DFT results

Calculations on the recoil ejection of F from the surface of fluorinated α-Al2O3(0001), with 5.1 terminal F and 5.1 bridging F per nm² (outermost F atom with 1 F-Al bond to the surface, 8.106 eV recoil along the outward surface normal, 1.37 nm² cell, 0 K, single trajectory) with r2SCAN molecular dynamics yield a force pulling the F atom back toward the surface at 6.21 fs of 4.83 eV/Å, a force pulling the F atom back toward the surface at 13.74 fs of 3.93 eV/Å, a force pulling the F atom back toward the surface at 21.71 fs of 2.67 eV/Å, a force pulling the F atom back toward the surface at 34.32 fs of 1.44 eV/Å, a force pulling the F atom back toward the surface at 50.98 fs of 0.66 eV/Å and a force pulling the F atom back toward the surface at 68.98 fs of 0.32 eV/Å.